DFT results

Within SevenNet-0 (machine-learned potential), Fe substituting for In in InTe (Fm-3m) (1 in 16) is found to have an energy of substitution of 1.27 eV.

Within PBEsol, S on the Cl site (S(Cl)) in strontium copper oxychloride (I4/mmm) (1 in 10) is found to have an energy of substitution of 2.26 eV.

Within PET-OMat-S (machine-learned potential), Ga substituting for Si (site 1 of 2) in TaSiC2 (Cm) (1 in 12) is found to have an energy of substitution of 0.84 eV.

Zn on the Al site (Zn(Al)) in AgAl (Fd-3m) (1 in 16) was studied in PET-OMat-S (machine-learned potential), where its energy of substitution equals -0.03 eV.

Within HSE06, Ga on the Si site (Ga(Si)) in Ta2Ni2GeSi (Pmc21) (1 in 4) (remark: doubtful: it includes the strain energy of another functional's geometry) is found to have an energy of substitution of 1.20 eV.

Within PBEsol, Cr on the Fe site (Cr(Fe)) (12-fold site) in Fe2Ge (P-62m) (1 in 18) (remark: doubtful: it relaxed to a cell whose proportions differ from the given one's by over 8%) is found to have an energy of substitution of 0.83 eV.

Within PBEsol, Se on the S site (Se(S)) in Y3InS (Cmcm) (1 in 6) is found to have an energy of substitution of 0.85 eV.

Within HSE06, Ga on the Pt site (Ga(Pt)) (site 3 of 5) in Pt7Cu5 (C2) (1 in 21) (remark: doubtful: it includes the strain energy of another functional's geometry) is found to have an energy of substitution of -1.56 eV.

Within r2SCAN+SOC, Sb on the Ge site (Sb(Ge)) (site 4 of 4) in Sn5Ge7 (P-4m2) (1 in 14) (remark: doubtful: it includes the strain energy of another functional's geometry) is found to have an energy of substitution of 0.51 eV.

Pt substituting for Pd (site 2 of 4) in Pd9Ni2Te (P4/mmm) (1 in 18) was studied in SOGGA11 (remark: doubtful: it includes the strain energy of another functional's geometry), where its energy of substitution equals -0.25 eV.

Within r2SCAN+D3(BJ), As substituting for Se in Li3TaSSe3 (R3m) (1 in 12) is found to have an energy of substitution of 2.75 eV.

Within HSE06, As on the Sb site (As(Sb)) in SrBeSbH (P3m1) (1 in 9) (remark: doubtful: it includes the strain energy of another functional's geometry) is found to have an energy of substitution of -0.33 eV.

Within AM05, Cs on the K site (Cs(K)) (9-fold site) in Ruddlesden-Popper K3Ni2F7 (1 in 6) (remark: not the ground state) is found to have an energy of substitution of 0.20 eV.

S substituting for O (4-fold site) in K2Al2O3F2 (C2/m) (1 in 12) was studied in HSE06, where its energy of substitution equals 2.96 eV.

Within mBEEF, Sb on the Mg site (Sb(Mg)) (site 2 of 2) in Mg6CdZnO8 (Cmmm) (1 in 12) (remark: doubtful: it includes the strain energy of another functional's geometry) is found to have an energy of substitution of 7.94 eV.

W substituting for Cd in zinc-blende CdTe (F-43m) (1 in 16) was studied in PET-OMat-S+D3(BJ) (machine-learned potential), where its energy of substitution equals 4.20 eV.

Re on the Cu site (Re(Cu)) in TiCu2Al (Fm-3m) (1 in 16) was studied in PBEsol, where its energy of substitution equals 0.24 eV.

Ir on the Co site (Ir(Co)) in SrCo2PAs (I4mm) (1 in 10) was studied in LDA (remark: doubtful: it includes the strain energy of another functional's geometry), where its energy of substitution equals 0.26 eV.

Within r2SCAN, N on the S site (N(S)) (site 1 of 3) in a sheet of TaWS3Se (1 in 18) is found to have an energy of substitution of 1.63 eV.

F on the O site (F(O)) (2-fold site) in WInO4 (P21/c) (1 in 16) was studied in r2SCAN, where its energy of substitution equals 0.55 eV.

Within LDA, P substituting for Se (3-fold site) in orthorhombic Sb2Se3 (Pnma) (1 in 24) (remark: doubtful: it includes the strain energy of another functional's geometry) is found to have an energy of substitution of 1.32 eV.

Within PBEsol+D3(BJ), Na on the K site (Na(K)) (next to 6 Bi and 8 K) in K5AuBi2 (R-3m) (1 in 20) (remark: doubtful: it includes the strain energy of another functional's geometry) is found to have an energy of substitution of 0.43 eV.

Within r2SCAN, Ag substituting for Rh (site 1 of 3) in La2Rh4Ge3Si (P-4m2) (1 in 16) is found to have an energy of substitution of 1.72 eV.

Within PBEsol, In on the Hg site (In(Hg)) (site 1 of 3) in Ag4Hg3Sn2Se9 (P1) (1 in 6) is found to have an energy of substitution of -0.64 eV.

I on the S site (I(S)) (next to 3 Mo) in TaMoS4 (P-6m2) (1 in 16) was studied in r2SCAN+rVV10 (remark: doubtful: it includes the strain energy of another functional's geometry), where its energy of substitution equals 1.27 eV.

Within PBEsol, Ga on the Pt site (Ga(Pt)) in PtPd2Ni9 (P4/mmm) (1 in 4) is found to have an energy of substitution of -0.90 eV.

Within r2SCAN, In on the Zn site (In(Zn)) (4-fold site) in CaZn3Al (I4mm) (1 in 15) is found to have an energy of substitution of -0.14 eV.

Be on the Al site (Be(Al)) (site 1 of 2) in D022 tantalum trialuminide (1 in 27) was studied in r2SCAN, where its energy of substitution equals 0.54 eV.

Within HSE06, Ta substituting for Zr in Zr2AgS4 (I41/amd) (1 in 8) is found to have an energy of substitution of 1.97 eV.

In substituting for Sn (site 2 of 2) in ZrNbSn2S8 (Pm) (1 in 8) was studied in HSE06+D3(BJ), where its energy of substitution equals -0.32 eV.

N on the O site (N(O)) (site 2 of 3) in CsTaP2O8 (C2/m) (1 in 24) was studied in LDA (remark: doubtful: it includes the strain energy of another functional's geometry), where its energy of substitution equals 5.43 eV.

Ru substituting for Pt (site 2 of 4) in TiPt4Ni3Si8 (Pm) (1 in 8) was studied in HSE06 (remark: doubtful: it includes the strain energy of another functional's geometry), where its energy of substitution equals 0.12 eV.